DFT results

crystal, space group, case, theory, result
Fe2PtNi5, Cmmm, -, MACE-MPA-0 (machine-learned potential), lowest optical phonon at the zone centre (negative if imaginary) 117.6 cm⁻¹
WC-type VN, P-6m2, -, CHGNet 0.3.0 (machine-learned potential), lowest optical phonon at the zone centre (negative if imaginary) 336.4 cm⁻¹
zinc-blende AlP, F-43m, +2.4% biaxial strain in the (110) plane, DFT (LDA), lowest optical phonon at the zone centre (negative if imaginary) 414.6 cm⁻¹
Sn₂NbZrO₆, No. 123, -, SevenNet-0 (machine-learned potential), lowest optical phonon at the zone centre (negative if imaginary) -168.7 cm⁻¹
Hf₂SnGeO₈, No. 71, under uniaxial strain of +2.4% in the [100] direction, DFT-PBEsol, lowest optical phonon at the zone centre (negative if imaginary) 33.93 cm⁻¹; mean electronic relative permittivity 4.685; long-wavelength refractive index (mean over directions) 2.164
Ca₂ZrTiO₆, No. 25, -, DFT-PBE, lowest optical phonon at the zone centre (negative if imaginary) 74.12 cm⁻¹
In4GaAsSb4, R-3m, -, PET-OMat-S (machine-learned potential), lowest optical phonon at the zone centre (negative if imaginary) 24.37 cm⁻¹
Ni₄MnAl₃, No. 229, -, SevenNet-0 (machine-learned potential), lowest optical phonon at the zone centre (negative if imaginary) -47.16 cm⁻¹